Relaxed structures from a DFT study of these cases:
- a Si dangling bond (backed by three N) with added F near the interface of Si3N4 on GaN(1-100)
- a Si dangling bond (backed by three N) near the interface of Si3N4 on GaN(1-100)

They can include metastable forms and reference structures, such as a clean host or a free molecule. Learned potentials proposed many of the starting structures, and made any amorphous part.

A periodic cell (FGa80H17N150Si50), relaxed in r2SCAN:
298
Lattice="12.7344 0 0 0 10.3688 0 -0.7444 -0.0573 24.4299" pbc="T T T"
H 7.717 9.916 0.002
Ga 4.689 2.425 0.458
Ga 10.948 2.447 0.529
Ga 7.793 2.595 0.458
N 4.562 4.469 0.536
N 1.43 9.61 0.622
Ga 1.471 2.532 0.667
N 1.296 4.577 0.704
N 7.698 4.61 0.707
N 10.849 9.694 0.697
N 10.833 4.464 0.756
Ga 1.28 7.69 0.916
Ga 10.84 7.73 0.935
Ga 4.558 7.752 0.94
N 4.742 9.693 0.864
Ga 7.717 7.718 0.971
N 7.774 9.656 0.987
N 9.346 1.953 1.546
Ga 12.545 10.338 1.524
N 3.1 1.932 1.607
N 12.547 1.923 1.561
N 6.259 1.994 1.585
Ga 2.955 5.136 1.583
Ga 3.035 10.342 1.645
Ga 9.361 0.016 1.741
Ga 6.108 5.128 1.693
Ga 9.283 5.139 1.747
Ga 12.447 5.146 1.702
Ga 6.226 0.058 1.804
N 2.916 7.087 1.758
N 6.108 7.064 1.845
N 9.287 7.078 1.882
N 12.418 7.104 1.854
Ga 12.523 2.543 3.44
Ga 9.341 2.559 3.448
N 2.97 4.515 3.447
N 12.527 9.721 3.426
Ga 3.024 2.562 3.452
Ga 6.183 2.574 3.461
N 6.128 4.512 3.517
N 12.491 4.494 3.52
N 2.978 9.7 3.478
N 9.307 4.498 3.555
Ga 2.938 7.737 3.574
Ga 6.13 7.753 3.626
Ga 12.479 7.763 3.625
N 6.169 9.715 3.594
N 9.357 9.716 3.558
Ga 9.313 7.754 3.652
N 1.4 1.934 4.372
N 4.593 1.933 4.415
N 7.763 1.935 4.415
N 10.937 1.928 4.396
Ga 1.371 5.142 4.409
Ga 4.535 5.157 4.435
Ga 10.964 10.349 4.428
Ga 1.376 10.35 4.385
Ga 4.553 10.351 4.446
Ga 10.911 5.144 4.467
Ga 7.717 5.156 4.467
N 1.353 7.1 4.485
N 4.524 7.109 4.498
N 7.714 7.106 4.532
N 10.903 7.099 4.537
Ga 7.765 10.356 4.476
Ga 1.383 2.561 6.238
N 1.37 9.702 6.23
Ga 4.571 2.572 6.265
Ga 7.749 2.568 6.273
Ga 10.933 2.555 6.262
N 1.377 4.512 6.258
N 4.549 4.523 6.275
N 7.721 4.515 6.296
N 10.909 4.504 6.3
Ga 1.36 7.743 6.306
Ga 10.904 7.741 6.348
Ga 4.537 7.754 6.321
Ga 7.719 7.751 6.346
N 4.541 9.71 6.273
N 7.751 9.705 6.289
N 10.95 9.699 6.266
Ga 6.146 -0.013 7.167
N -0.2 1.918 7.191
N 2.971 1.935 7.186
N 6.155 1.941 7.211
N 9.344 1.923 7.197
Ga -0.218 5.136 7.199
Ga 9.31 5.142 7.229
Ga 2.961 5.155 7.207
Ga 6.134 5.161 7.225
N 2.946 7.108 7.222
N 6.123 7.114 7.245
N 9.305 7.095 7.249
N 12.507 7.091 7.222
Ga -0.198 10.333 7.193
Ga 2.945 10.349 7.178
Ga 9.352 10.339 7.178
Ga 2.975 2.583 9.034
N -0.216 4.485 9.035
Ga -0.249 7.724 9.045
Ga 2.944 7.756 9.044
N -0.191 9.68 9.029
N 2.95 9.711 9.008
N 6.146 9.725 8.977
N 9.34 9.68 8.987
Ga -0.198 2.534 9.053
Ga 6.158 2.592 9.067
Ga 9.341 2.552 9.053
N 2.977 4.531 9.053
N 6.14 4.535 9.062
N 9.289 4.499 9.067
Ga 9.28 7.726 9.079
Ga 6.126 7.77 9.075
Ga 4.557 0.033 9.865
Ga 7.752 -0.018 9.874
N 10.885 7.046 9.94
N 1.345 7.09 9.944
Ga 10.927 10.288 9.918
N 1.412 1.907 9.993
N 7.756 1.945 9.997
N 10.942 1.874 9.974
N 4.548 1.991 10.006
Ga 1.372 5.13 9.964
Ga 10.906 5.093 9.953
Ga 4.569 5.174 10.014
Ga 7.704 5.155 10.043
N 4.526 7.125 9.976
N 7.687 7.106 10.036
Ga 1.388 10.322 9.994
N 7.751 9.685 11.641
N 4.598 9.777 11.634
Ga 1.285 7.733 11.747
N 10.933 9.585 11.701
Ga 1.448 2.521 11.839
Ga 10.965 2.455 11.832
N 10.893 4.398 11.757
N 1.397 4.465 11.786
Ga 10.824 7.644 11.762
Ga 4.473 7.819 11.774
Ga 7.791 2.598 11.859
Ga 4.555 2.673 11.87
N 7.653 4.55 11.904
N 4.6 4.619 11.881
Ga 7.64 7.762 11.892
N 1.418 9.69 11.854
Ga 6.208 0.052 12.528
N 6.164 1.973 12.642
N -0.311 6.958 12.63
Ga 9.345 10.144 12.638
Ga -0.243 4.958 12.713
N 2.842 7.098 12.7
N 9.37 1.737 12.793
N -0.106 1.849 12.757
Ga 9.325 4.963 12.79
Ga 2.934 5.165 12.765
N 9.26 6.947 12.766
Ga -0.239 10.245 12.759
Ga 3.124 10.333 12.762
N 5.989 7.369 12.924
N 3.025 1.926 12.978
Ga 6.114 5.299 13.04
H 6.155 2.143 13.65
N 3.823 9.167 14.136
H 11.956 9.902 14.148
Si 2.656 7.98 14.224
N 8.929 9.203 14.231
Si -0.305 7.422 14.295
Si 5.434 8.553 14.339
N 9.292 3.895 14.376
N -0.313 4.04 14.356
N 3.163 4.344 14.416
Si 9.269 7.549 14.442
N 6.334 9.982 14.351
Si 9.559 2.2 14.513
Si -0.117 2.377 14.469
N 1.046 8.456 14.612
Si 2.907 2.657 14.65
N 6.023 4.994 14.989
N 10.875 7.526 14.951
N 11.146 1.78 15.133
Si 7.827 10.058 15.182
N 1.396 2.14 15.402
N 0.279 6.292 15.417
Si 4.478 4.418 15.52
N 8.423 6.34 15.502
H 11.144 0.862 15.563
N 8.536 1.251 15.62
N 2.863 7.14 15.683
N 5.545 7.558 15.724
N 4.275 2.647 15.802
Si 9.183 4.696 15.863
Si -0.36 4.828 15.852
Si 6.757 6.32 16.026
H 10.93 7.363 15.951
Si 1.266 7.445 16.093
H 7.338 3.519 16.455
N 10.78 4.861 16.519
N 7.546 9.069 16.542
Si 4.181 7.106 16.681
H 6.558 8.883 16.664
N 2.26 0.111 16.903
N 8.259 3.57 16.892
N 4.26 5.364 16.985
Si 1.629 1.755 17.147
H 1.593 4.882 17.107
N 0.651 4.522 17.235
Si 8.663 1.891 17.297
F 9.857 9.713 17.334
Si 4.436 2.24 17.468
N 0.821 8.012 17.581
N 6.608 6.263 17.888
Si 8.414 9.438 17.922
Si 1.085 9.712 17.866
N 4.811 0.601 18.028
N 12.121 9.961 17.986
N 2.864 2.522 18.143
Si 10.875 5.358 18.127
N 3.862 8.094 18.073
Si 3.463 9.841 18.104
N 5.634 3.291 18.234
Si 5.375 5.091 18.245
N 7.761 0.656 18.328
N 0.251 2.022 18.275
N 10.114 2.122 18.277
N 10.92 7.053 18.307
Si 12.107 8.224 18.48
Si 11.528 1.054 18.71
Si 0.382 3.72 18.726
H 2.345 6.203 18.867
N 8.452 8.076 18.938
N 9.342 5.146 18.976
Si 6.218 0.282 19.05
N 11.587 4.237 19.245
Si 6.848 7.496 19.28
N 2.131 9.846 19.251
Si 9.975 3.53 19.408
Si 9.545 6.855 19.381
Si 3.434 7.006 19.415
N 6.047 9.008 19.428
N 4.779 5.859 19.708
Si 5.808 2.782 19.906
Si 2.77 2.894 19.862
N 1.583 4.181 19.918
H 7.524 4.361 19.893
N -0.125 8.354 20.095
H 5.35 8.939 20.168
N 11.054 0.454 20.363
N 6.024 1.187 20.518
N 4.326 3.277 20.502
Si 1.504 8.932 20.528
N 6.973 3.848 20.586
N 2.843 7.834 20.823
N 9.463 2.838 20.932
N 2.122 1.823 21.006
H 12.081 3.36 20.96
N 9.979 6.909 21.003
N 6.901 7.219 21.007
Si 4.789 4.807 21.118
H 10.699 6.207 21.2
Si 11.887 9.505 21.171
H 7.062 6.265 21.295
H 2.768 1.133 21.364
N -0.627 2.536 21.549
Si 1.755 4.988 21.469
Si 10.629 1.71 21.554
N 0.708 9.794 21.808
Si 8.038 3.24 21.88
N 3.358 5.216 21.883
Si 0.964 2.326 22.156
Si 5.896 1.018 22.306
N 1.166 6.398 22.363
Si 9.793 7.836 22.391
Si 6.946 8.269 22.446
H 11.565 3.901 22.479
Si 2.631 7.453 22.511
N 10.993 9.063 22.541
N 8.522 9.04 22.644
N 1.218 3.925 22.665
N 5.587 4.849 22.693
N 5.746 9.589 22.67
N 7.129 2.11 22.911
N 8.453 4.612 22.859
N 11.454 4.849 22.863
N 2.693 9.185 23.116
N 10.148 1.327 23.197
N 4.438 1.26 23.311
Si 0.332 5.202 23.432
Si 4.078 5.292 23.438
Si 9.842 10.028 23.39
Si 1.219 10.083 23.389
Si 6.998 5.337 23.531
Si 4.19 9.925 23.538
N 1.025 1.393 23.569
Si 9.957 5.163 23.583
N 9.899 6.826 23.735
N 3.753 6.926 23.689
N 6.901 7.035 23.654
H 0.017 6.806 24.097

A periodic cell (FGa80H17N150Si50, charge +2), relaxed in r2SCAN:
298
Lattice="12.7344 0 0 0 10.3688 0 -0.7444 -0.0573 24.4299" pbc="T T T"
H 7.737 9.902 0.018
Ga 4.688 2.419 0.461
Ga 7.796 2.577 0.487
N 4.562 4.46 0.508
Ga 10.957 2.435 0.557
N 1.429 9.601 0.616
Ga 1.475 2.52 0.674
N 1.302 4.563 0.688
N 7.705 4.585 0.718
N 10.854 9.679 0.717
N 10.841 4.446 0.754
Ga 1.283 7.68 0.916
Ga 4.563 7.732 0.931
N 4.745 9.678 0.855
Ga 7.722 7.705 1.011
Ga 10.843 7.713 0.957
N 7.777 9.643 1.002
Ga 12.55 10.326 1.543
N 3.105 1.921 1.604
N 9.349 1.938 1.553
N 12.556 1.911 1.567
N 6.254 1.978 1.581
Ga 2.958 5.124 1.577
Ga 3.038 10.331 1.649
Ga 6.105 5.116 1.693
Ga 12.459 5.133 1.702
N 2.921 7.077 1.746
Ga 6.223 0.043 1.811
Ga 9.364 0.002 1.763
Ga 9.293 5.125 1.759
N 6.103 7.05 1.85
N 9.295 7.062 1.9
N 12.429 7.091 1.853
Ga 12.526 2.535 3.448
N 2.971 4.507 3.438
N 12.528 9.71 3.434
Ga 9.341 2.549 3.461
Ga 3.025 2.554 3.452
Ga 6.18 2.564 3.464
N 6.126 4.501 3.513
N 12.493 4.486 3.517
N 2.977 9.691 3.478
N 9.308 4.486 3.56
Ga 2.939 7.728 3.569
Ga 6.125 7.744 3.634
Ga 12.483 7.753 3.628
N 6.166 9.705 3.598
N 9.357 9.706 3.572
Ga 9.315 7.745 3.669
N 1.403 1.926 4.373
N 4.591 1.924 4.414
N 7.759 1.926 4.416
N 10.939 1.92 4.399
Ga 1.373 5.136 4.405
Ga 4.532 5.15 4.431
Ga 1.377 10.343 4.39
Ga 10.965 10.342 4.438
Ga 7.714 5.149 4.465
Ga 10.913 5.138 4.468
N 1.357 7.093 4.484
N 4.519 7.101 4.499
N 7.71 7.099 4.536
N 10.908 7.092 4.542
Ga 4.551 10.344 4.45
Ga 7.761 10.348 4.484
Ga 1.382 2.558 6.235
N 1.365 9.7 6.238
Ga 4.566 2.57 6.261
Ga 7.743 2.567 6.27
Ga 10.93 2.553 6.261
N 1.375 4.509 6.254
N 4.544 4.519 6.271
N 7.715 4.513 6.294
N 10.907 4.502 6.301
Ga 1.359 7.741 6.303
Ga 7.714 7.75 6.347
Ga 10.903 7.74 6.35
Ga 4.532 7.753 6.319
N 4.539 9.707 6.28
N 7.747 9.703 6.3
N 10.945 9.697 6.279
Ga 6.143 -0.012 7.172
N -0.203 1.917 7.189
N 2.967 1.934 7.185
N 6.15 1.941 7.21
N 9.338 1.925 7.197
Ga -0.219 5.137 7.19
Ga 9.305 5.145 7.218
Ga 2.957 5.156 7.199
Ga 6.127 5.163 7.214
N 2.943 7.108 7.224
N 6.118 7.116 7.247
N 12.506 7.092 7.224
Ga -0.203 10.334 7.198
Ga 2.941 10.349 7.176
Ga 9.348 10.34 7.184
N 9.3 7.098 7.252
Ga -0.202 2.541 9.038
Ga 2.967 2.589 9.024
Ga 9.332 2.563 9.04
N -0.222 4.492 9.03
N 2.97 4.536 9.05
Ga -0.253 7.733 9.039
Ga 2.938 7.761 9.038
N -0.205 9.687 9.046
N 2.942 9.715 9.014
N 6.144 9.735 8.993
N 9.332 9.69 9.006
Ga 6.147 2.6 9.054
N 6.128 4.542 9.057
N 9.28 4.511 9.064
Ga 9.274 7.738 9.074
Ga 6.115 7.78 9.066
Ga 4.546 0.042 9.86
Ga 7.747 -0.005 9.886
Ga 10.902 5.112 9.929
N 1.34 7.097 9.942
N 10.878 7.065 9.944
Ga 10.917 10.3 9.932
N 1.403 1.914 9.988
N 10.934 1.885 9.964
N 4.539 1.999 10.004
N 7.746 1.958 9.994
Ga 1.365 5.139 9.951
Ga 4.558 5.185 9.999
Ga 7.691 5.174 10.015
N 4.521 7.135 9.981
N 7.676 7.124 10.038
Ga 1.381 10.331 9.99
N 4.586 9.789 11.64
N 10.883 4.427 11.741
Ga 1.28 7.743 11.735
N 10.911 9.612 11.746
N 7.744 9.71 11.68
Ga 1.437 2.534 11.819
Ga 10.964 2.484 11.794
Ga 7.767 2.633 11.827
N 1.387 4.477 11.781
Ga 10.826 7.671 11.754
Ga 4.462 7.832 11.768
Ga 4.538 2.688 11.85
N 4.586 4.635 11.877
N 7.637 4.585 11.891
Ga 7.617 7.784 11.873
N 1.408 9.699 11.861
Ga 6.18 0.083 12.514
N 6.153 2 12.636
N -0.316 6.97 12.627
N -0.124 1.871 12.744
Ga -0.25 4.971 12.696
Ga 9.316 5.025 12.728
N 2.836 7.113 12.701
Ga 9.325 10.168 12.677
Ga 3.107 -0.027 12.757
N 9.355 1.776 12.773
Ga 2.919 5.176 12.754
N 9.241 7.013 12.767
Ga -0.239 10.267 12.765
N 5.977 7.404 12.948
N 3.01 1.932 12.965
Ga 6.092 5.317 13.008
H 6.133 2.186 13.641
Si 2.651 7.992 14.218
N 3.817 9.182 14.154
H 12.006 9.971 14.188
N 9.298 3.991 14.336
N -0.329 4.054 14.347
Si -0.3 7.421 14.288
Si 5.426 8.574 14.344
Si 9.578 2.306 14.43
Si -0.128 2.394 14.445
N 3.139 4.34 14.407
Si 9.263 7.59 14.434
N 8.866 9.244 14.371
N 6.291 10.041 14.372
Si 2.885 2.651 14.623
N 1.043 8.454 14.627
N 10.873 7.561 14.928
N 5.989 5.023 14.97
N 11.112 1.834 15.127
Si 7.765 10.23 15.154
N 1.376 2.134 15.386
N 0.273 6.289 15.416
H 11.088 0.876 15.464
Si 4.449 4.409 15.5
N 8.411 6.427 15.519
N 8.517 1.369 15.559
N 2.877 7.137 15.669
N 4.262 2.626 15.775
Si -0.361 4.828 15.845
Si 9.205 4.806 15.81
N 5.612 7.647 15.798
H 10.932 7.478 15.937
Si 6.733 6.304 16.006
Si 1.27 7.431 16.092
H 7.369 3.581 16.333
N 10.773 4.876 16.515
Si 4.184 7.098 16.678
N 8.264 3.683 16.815
H 6.287 9.355 16.838
N 7.254 9.704 16.843
N 2.178 0.064 16.876
N 4.222 5.34 16.981
Si 1.591 1.72 17.117
Si 8.778 2.072 17.123
H 1.576 4.842 17.115
N 0.63 4.489 17.235
F 9.766 9.427 17.194
Si 4.407 2.194 17.431
N 0.779 7.966 17.588
N 6.606 6.164 17.814
Si 0.999 9.679 17.851
N 7.547 0.333 18.045
N 4.742 0.519 18.002
Si 8.453 9.177 18
N 12.027 9.895 17.985
N 2.843 2.472 18.121
Si 10.844 5.313 18.136
N 3.806 8.066 18.063
Si 3.362 9.796 18.079
N 5.654 3.219 18.17
Si 5.383 5.019 18.181
N 0.204 1.974 18.254
N 10.015 2.058 18.3
N 10.861 7.003 18.364
Si 12.077 8.152 18.516
Si 11.509 0.993 18.733
Si 0.363 3.675 18.721
N 8.3 7.85 18.912
N 9.305 5.067 19.003
H 2.487 6.05 18.962
Si 6.022 0.115 19.105
N 11.556 4.172 19.226
N 2.056 9.832 19.228
Si 9.49 6.745 19.438
Si 3.468 7.014 19.44
Si 6.612 7.263 19.37
Si 9.954 3.497 19.461
N 5.911 8.864 19.533
N 4.991 5.965 19.695
Si 2.772 2.88 19.842
Si 5.826 2.745 19.853
N 1.568 4.145 19.897
H 7.529 4.337 19.899
N -0.141 8.318 20.116
N 11.021 0.422 20.371
N 4.354 3.315 20.404
H 5.364 8.845 20.398
N 6.064 1.143 20.465
Si 1.487 8.925 20.533
N 6.966 3.815 20.577
N 2.855 7.858 20.815
N 2.178 1.818 21.018
N 9.46 2.797 20.959
H 12.091 3.351 20.984
N 9.956 6.892 21.032
Si 4.883 4.798 21.112
N 6.96 7.174 21.09
H 10.735 6.249 21.219
Si 11.875 9.473 21.192
H 2.856 1.186 21.425
Si 1.786 4.978 21.448
H 7.26 6.261 21.407
N -0.6 2.495 21.522
Si 10.646 1.687 21.587
N 3.407 5.214 21.806
N 0.696 9.794 21.806
Si 8.033 3.22 21.903
Si 0.991 2.316 22.154
Si 5.91 0.985 22.331
N 1.197 6.386 22.34
Si 9.779 7.822 22.425
H 11.571 3.894 22.485
Si 2.634 7.462 22.51
Si 6.961 8.246 22.501
N 1.239 3.923 22.644
N 10.989 9.04 22.559
N 5.606 4.826 22.7
N 8.523 9.035 22.68
N 5.745 9.563 22.66
N 11.463 4.846 22.845
N 7.134 2.082 22.907
N 8.454 4.601 22.855
N 2.687 9.18 23.106
N 10.166 1.309 23.216
N 4.442 1.244 23.29
Si 0.348 5.198 23.422
Si 4.08 5.279 23.409
Si 9.853 10.013 23.424
Si 1.214 10.079 23.394
Si 4.185 9.911 23.54
N 1.044 1.39 23.566
Si 9.968 5.146 23.59
Si 7.006 5.321 23.561
N 3.763 6.914 23.665
N 6.907 7.016 23.699
N 9.898 6.806 23.754
H 0.029 6.782 24.089

A periodic cell (FGa80H17N150Si50, charge +1, net moment 1 μB), relaxed in r2SCAN:
298
Lattice="12.7344 0 0 0 10.3688 0 -0.7444 -0.0573 24.4299" pbc="T T T"
H 7.715 9.91 0.005
Ga 4.683 2.42 0.459
Ga 10.945 2.443 0.532
Ga 7.789 2.589 0.461
N 4.557 4.463 0.532
N 1.426 9.606 0.619
Ga 1.467 2.529 0.668
N 1.292 4.571 0.7
N 7.693 4.602 0.707
N 10.846 9.691 0.699
N 10.829 4.457 0.755
Ga 1.276 7.686 0.915
Ga 4.554 7.746 0.94
Ga 10.836 7.725 0.939
N 4.737 9.687 0.863
Ga 7.713 7.711 0.976
N 7.77 9.649 0.99
N 9.342 1.947 1.547
Ga 12.541 10.333 1.524
N 3.095 1.926 1.607
N 12.544 1.917 1.562
N 6.254 1.986 1.584
Ga 2.95 5.13 1.58
Ga 3.031 10.335 1.645
Ga 9.357 0.01 1.743
Ga 6.102 5.121 1.692
Ga 9.279 5.132 1.746
Ga 12.444 5.14 1.699
Ga 6.221 0.051 1.803
N 2.912 7.081 1.756
N 6.103 7.056 1.845
N 9.284 7.071 1.884
N 12.415 7.098 1.852
Ga 12.519 2.536 3.438
Ga 3.02 2.554 3.45
Ga 9.337 2.551 3.447
N 2.966 4.507 3.446
N 12.524 9.713 3.426
Ga 6.179 2.565 3.458
N 6.124 4.503 3.516
N 12.488 4.486 3.518
N 2.973 9.692 3.479
N 9.303 4.489 3.554
Ga 2.933 7.729 3.571
Ga 6.125 7.744 3.625
Ga 12.475 7.755 3.622
N 6.164 9.706 3.595
N 9.354 9.708 3.559
Ga 9.309 7.746 3.651
N 1.396 1.925 4.373
N 4.589 1.923 4.415
N 7.759 1.925 4.415
N 10.934 1.92 4.397
Ga 1.367 5.134 4.405
Ga 4.53 5.148 4.431
Ga 1.372 10.342 4.382
Ga 4.548 10.342 4.443
Ga 10.961 10.341 4.425
Ga 7.712 5.147 4.463
Ga 10.907 5.136 4.462
N 1.348 7.091 4.484
N 4.518 7.1 4.497
N 7.709 7.096 4.531
N 10.9 7.09 4.537
Ga 7.761 10.347 4.474
Ga 1.379 2.552 6.234
N 1.366 9.693 6.232
Ga 10.929 2.546 6.257
Ga 4.566 2.562 6.26
Ga 7.744 2.557 6.268
N 1.372 4.503 6.258
N 4.544 4.512 6.274
N 7.716 4.504 6.295
N 10.906 4.495 6.3
Ga 1.355 7.734 6.301
Ga 4.532 7.744 6.316
Ga 7.715 7.74 6.34
Ga 10.901 7.731 6.342
N 4.538 9.699 6.274
N 7.748 9.694 6.291
N 10.947 9.689 6.267
N -0.204 1.91 7.192
N 2.967 1.925 7.186
N 6.151 1.929 7.211
N 9.34 1.913 7.198
Ga 2.956 5.145 7.2
Ga 6.129 5.149 7.216
Ga 9.306 5.13 7.221
Ga 12.513 5.127 7.193
N 2.941 7.098 7.221
N 6.119 7.102 7.243
N 9.3 7.083 7.246
N 12.502 7.082 7.223
Ga -0.202 10.325 7.188
Ga 2.941 10.34 7.171
Ga 6.142 10.345 7.162
Ga 9.35 10.329 7.17
Ga -0.201 2.528 9.046
Ga 9.337 2.541 9.046
Ga 2.97 2.574 9.027
N -0.221 4.479 9.036
Ga -0.253 7.718 9.038
Ga 2.937 7.746 9.035
N -0.194 9.673 9.033
N 2.945 9.701 9.007
N 6.143 9.712 8.98
N 9.341 9.668 8.987
Ga 6.152 2.579 9.059
N 2.972 4.521 9.052
N 6.134 4.521 9.059
N 9.285 4.488 9.066
Ga 9.278 7.715 9.066
Ga 6.119 7.756 9.063
Ga 4.55 0.022 9.855
Ga 10.901 5.086 9.944
N 10.878 7.04 9.941
N 1.338 7.084 9.947
Ga 7.752 10.337 9.858
Ga 10.926 10.283 9.911
N 1.408 1.903 9.994
N 7.751 1.929 10
N 10.938 1.867 9.976
N 4.543 1.978 10.007
Ga 1.367 5.125 9.957
Ga 7.698 5.136 10.029
Ga 4.564 5.159 10.005
N 4.52 7.111 9.971
N 7.684 7.088 10.029
Ga 1.387 10.319 9.986
N 7.754 9.661 11.637
N 4.593 9.76 11.631
Ga 10.817 7.643 11.75
Ga 1.28 7.733 11.741
N 10.93 9.584 11.711
Ga 1.447 2.526 11.831
Ga 10.967 2.458 11.823
N 10.889 4.399 11.758
N 1.392 4.471 11.787
Ga 4.46 7.801 11.756
Ga 7.78 2.584 11.85
Ga 4.546 2.66 11.863
N 7.644 4.534 11.9
N 4.594 4.606 11.879
Ga 7.626 7.732 11.862
N 1.418 9.689 11.854
Ga 6.203 0.039 12.488
N 6.156 1.95 12.648
N -0.332 6.971 12.642
Ga 9.34 10.156 12.604
Ga -0.245 4.967 12.711
N 2.835 7.1 12.706
Ga -0.23 10.271 12.747
N 9.365 1.729 12.799
N -0.11 1.87 12.758
Ga 9.315 4.932 12.779
Ga 2.931 5.16 12.764
N 9.257 6.925 12.778
Ga 3.122 10.324 12.76
N 5.983 7.342 12.913
N 3.022 1.915 12.977
Ga 6.105 5.264 13.034
H 6.147 2.13 13.654
N 3.848 9.154 14.146
Si 2.656 7.979 14.231
N 8.861 9.175 14.225
H 11.99 9.956 14.15
Si -0.324 7.505 14.277
Si 5.438 8.479 14.31
N 6.405 9.891 14.298
N 9.276 3.882 14.379
N -0.301 4.066 14.361
N 3.16 4.335 14.413
Si 9.229 7.482 14.439
Si 9.564 2.194 14.515
Si -0.112 2.397 14.471
Si 2.903 2.648 14.647
N 1.051 8.478 14.617
N 10.836 7.798 14.919
N 6.022 4.97 14.986
N 11.149 1.797 15.135
Si 7.811 10.079 15.247
N 1.392 2.143 15.4
N 0.14 6.369 15.436
Si 4.473 4.4 15.518
N 8.411 6.323 15.504
H 11.166 0.904 15.614
N 8.554 1.233 15.637
N 2.823 7.103 15.676
N 5.533 7.532 15.72
N 4.275 2.631 15.795
Si 9.168 4.667 15.874
Si -0.392 4.852 15.853
H 10.89 7.977 15.921
Si 6.735 6.285 16.036
Si 1.232 7.452 16.096
H 7.314 3.498 16.481
N 10.754 4.859 16.518
N 7.52 9.079 16.575
Si 4.152 7.087 16.677
H 6.546 8.809 16.658
N 2.249 0.109 16.898
N 8.243 3.549 16.897
N 4.252 5.35 16.979
Si 1.624 1.754 17.148
H 1.589 4.883 17.081
N 0.638 4.551 17.22
Si 8.664 1.886 17.336
F 9.832 9.693 17.337
Si 4.43 2.233 17.468
N 0.812 8.015 17.588
N 6.604 6.244 17.877
Si 1.076 9.715 17.871
N 4.807 0.593 18.017
Si 8.395 9.431 17.96
N 12.11 9.963 17.982
N 2.859 2.524 18.136
Si 10.856 5.372 18.123
N 3.848 8.088 18.056
Si 3.455 9.838 18.098
N 5.631 3.283 18.229
Si 5.366 5.08 18.245
N 7.755 0.655 18.348
N 0.245 2.032 18.267
N 10.116 2.125 18.286
N 10.902 7.065 18.308
Si 12.101 8.223 18.495
Si 11.53 1.056 18.723
Si 0.378 3.736 18.715
H 2.352 6.194 18.866
N 8.429 8.06 18.948
N 9.329 5.148 18.976
Si 6.198 0.275 19.061
N 11.582 4.252 19.231
N 2.127 9.849 19.248
Si 6.821 7.479 19.295
Si 9.978 3.54 19.421
Si 9.534 6.854 19.396
Si 3.431 7.009 19.416
N 6.025 8.997 19.432
N 4.792 5.874 19.703
Si 5.802 2.78 19.908
Si 2.764 2.901 19.859
N 1.578 4.188 19.906
H 7.524 4.354 19.891
N -0.125 8.355 20.101
H 5.355 8.94 20.199
N 11.049 0.45 20.365
N 6.004 1.183 20.519
N 4.321 3.291 20.488
Si 1.505 8.94 20.533
N 6.973 3.84 20.583
N 2.844 7.84 20.819
N 9.465 2.842 20.936
N 2.13 1.827 21.006
H 12.081 3.377 20.974
N 9.979 6.909 21.01
N 6.897 7.213 21.019
Si 4.789 4.814 21.118
H 10.703 6.21 21.207
Si 11.885 9.504 21.179
H 7.077 6.263 21.308
H 2.8 1.173 21.389
N -0.621 2.531 21.53
Si 1.75 4.993 21.464
Si 10.631 1.711 21.557
N 0.706 9.802 21.807
Si 8.035 3.238 21.883
N 3.354 5.224 21.874
Si 0.965 2.326 22.154
Si 5.89 1.013 22.313
N 1.161 6.402 22.356
Si 9.79 7.835 22.399
H 11.559 3.899 22.485
Si 2.628 7.451 22.51
Si 6.944 8.267 22.457
N 10.991 9.061 22.546
N 8.519 9.039 22.648
N 1.213 3.928 22.657
N 5.582 4.847 22.691
N 5.742 9.585 22.67
N 7.125 2.105 22.909
N 8.447 4.611 22.858
N 11.449 4.848 22.859
N 2.689 9.183 23.112
N 10.149 1.327 23.197
N 4.431 1.256 23.31
Si 0.328 5.204 23.429
Si 4.072 5.289 23.436
Si 9.841 10.027 23.393
Si 1.217 10.085 23.39
Si 6.992 5.333 23.534
Si 4.185 9.92 23.539
N 1.025 1.395 23.567
Si 9.952 5.16 23.584
N 9.896 6.822 23.739
N 3.748 6.922 23.689
N 6.898 7.031 23.659
H 0.012 6.796 24.098
